{"formula": "SrCaMg4Cu4", "sg": "P-1", "xc": "PET-OMat-S (machine-learned potential)", "G_VRH [GPa]": 17.33, "aggregate Young's modulus Y (VRH) [GPa]": 45.46, "Poisson's ratio ν_H in the Hill approximation": 0.312, "v_L (polycrystal) [km s⁻¹]": 4.211, "isotropic aggregate V_S [km s⁻¹]": 2.203, "Debye temperature (elastic) [K]": 260.7}
{"formula": "A15 Nb3Al", "sg": "Pm-3n", "xc": "PET-OMat-S (machine-learned potential)", "G_VRH [GPa]": 30.19, "aggregate Young's modulus Y (VRH) [GPa]": 84.63, "elastic constant C11 [GPa]": 180.0, "elastic constant C12 [GPa]": 125.5, "elastic constant C44 [GPa]": 32.31, "Poisson's ratio ν_H in the Hill approximation": 0.402}